Compound & Space group & System & Functional & Remark & Result & lab value \\
\hline
MoSnO4 & Pmn21 & - & rSCAN & - & electronic density of states near the Fermi level (within about 0.4 eV) 0.122 states/eV per atom; near-EF spin polarization 98.19 %; largest atomic spin magnetic moment 1.804 μB & - \\
rhombohedral SnZrPb2O6 & R3m, rhombohedral & uniaxial strain ε = -1.5% along [0001] & DFT (PBE) & - & unit cell dimension a 5.909 angstrom; unit cell dimension c 14.45 angstrom; crystal density 8.213 g/cc; nearest-neighbor distance averaged over all atoms 2.138 angstrom; shortest bond length from Sn to its first coordination sphere 2.051 angstrom; maximum first-shell bond length around tin 2.125 angstrom & - \\
hexagonal SnZnSeTe & P-6m2, hexagonal & - & rev-vdW-DF2 & doubtful: the gap is so narrow that the bands may be crossed or inverted & calculated electronic band gap 0.05 eV & - \\
trigonal MoW2ZrN4 & P3m1, trigonal & - & DFT (PBEsol) & - & mean atomic volume 10.4 Å3/atom & - \\
monoclinic MoW2GeSi5 & Cm, monoclinic & - & SevenNet-l3i5 (machine-learned potential) & - & formation enthalpy -0.33 eV/atom & - \\
elpasolite Cs2LiYCl6 & Fm-3m & -0.5% biaxial strain in the (110) plane & DFT (PBE) & - & crystal density 3.212 g/cc; nearest-neighbor distance averaged over all atoms 2.860 angstrom; shortest bond length from Y to its first coordination sphere 2.644 angstrom; maximum first-shell bond length around yttrium 2.645 angstrom; out-of-plane strain normal to (110) 0.369 % & unstrained Cs2LiYCl6 (Fm-3m): density 3.31 g/cm³ \\
cubic Laves phase LuAl2 & Fd-3m & - & revTPSS & - & electronic density of states near the Fermi level (within about 0.2 eV) 0.618 states/eV per atom & - \\
tetragonal CsO2 & I4/mmm, tetragonal & at 2 GPa & r2SCAN meta-GGA & - & electronic density of states near the Fermi level (within about 0.2 eV) 2.193 states/eV per atom; mean Fermi speed 1.022 10⁵ m/s & - \\
γ-AlTi & - & - & DFT (PBEsol) & - & electronic density of states near the Fermi level (within about 0.2 eV) 0.887 states/eV per atom; mean Fermi speed 3.781 10⁵ m/s; intraband plasma frequency ωp (isotropic average) 4.903 eV; ħω_p,ab 5.056 eV; intraband plasma energy for polarisation parallel to the c axis 4.582 eV; direction-averaged ρλ 8.713 10⁻¹⁶ Ω m² & - \\
monoclinic Al5GaZr6 & C2/m, monoclinic & lattice fixed to that of Ti6GaAl5 & DFT (PBEsol) & - & nearest-neighbor distance averaged over all atoms 2.786 angstrom; average nearest-neighbor distance at the 12-coordinate Zr site 2.808 angstrom & - \\
orthorhombic FeSbI & Pmn2_1, orthorhombic & - & LDA (VWN) & - & calculated electronic band gap 0.19 eV & - \\
LaYAl2O6 & Imm2 & - & r2SCAN meta-GGA & - & bulk modulus 204 GPa & - \\
tetragonal Cu2CoTi & P4mm, tetragonal & - & DFT (PBEsol) & - & calculated electronic band gap 0.00 eV & - \\
orthorhombic Ga2SrSe4 & Cccm, orthorhombic & biaxially strained by +2.4% in the (010) plane & DFT (PBEsol) & - & calculated minimum direct band gap 1.929 eV & - \\
orthorhombic NiLaC2 & Amm2, orthorhombic & - & DFT (PBEsol) & - & formation enthalpy -0.30 eV/atom & - \\
cubic Mg4GeBr4 & P-43m, cubic & - & DFT-LDA & without LO-TO splitting & top zone-centre optical mode 274 cm⁻¹ & - \\